Calculated properties

gaseous WHCl3, name: trichlorohydridotungsten; r2SCAN-D4//ωB97X-D3(BJ) (remark: the singlet is spin-contaminated, so the true gap is probably about twice this); singlet–triplet electronic energy gap (ES − ET): 0.36 eV
gaseous Ru(Me-amd)(CO)⁻, triplet, anion of: carbonyl(N,N'-dimethylacetamidinato)ruthenium; B2GP-PLYP-D3(BJ)//ωB97X-D3(BJ) (remark: the singlet is spin-contaminated, so the true gap may differ much); singlet–triplet electronic energy gap (ES − ET): 0.28 eV
gaseous PtCl⁺, triplet, cation of: platinum monochloride; ωB97M-V//ωB97X-D3(BJ) (remark: the singlet is spin-contaminated, so the true gap is probably about twice this); singlet–triplet electronic energy gap (ES − ET): 0.15 eV
gaseous CI⁻, triplet, anion of: iodomethylidyne radical; B2GP-PLYP-D3(BJ)//ωB97X-D3(BJ) (remark: the singlet is spin-contaminated, so the true gap is probably about twice this); singlet–triplet electronic energy gap (ES − ET): 0.41 eV
gaseous NbH4⁻, triplet, anion of: niobium tetrahydride; ωB97M-V//ωB97X-D3(BJ) (remark: the singlet is spin-contaminated, so the true gap is probably about twice this); singlet–triplet electronic energy gap (ES − ET): 0.34 eV
gaseous MoF4, name: molybdenum tetrafluoride; r2SCAN-D4//ωB97X-D3(BJ) (remark: the singlet is spin-contaminated, so the true gap is probably about twice this); singlet–triplet electronic energy gap (ES − ET): 0.48 eV
gaseous WOI⁻, triplet, anion of: iodooxotungsten; PBE0-D3(BJ)//ωB97X-D3(BJ) (remark: the singlet is spin-contaminated, so the true gap is probably about twice this; a ground state's spin is unsure); singlet–triplet electronic energy gap (ES − ET): 0.27 eV
gaseous MoCpCl2⁺, triplet, cation of: dichloro(cyclopentadienyl)molybdenum; r2SCAN-D4//ωB97X-D3(BJ) (remark: the singlet is spin-contaminated, so the true gap is probably about twice this); singlet–triplet electronic energy gap (ES − ET): 0.24 eV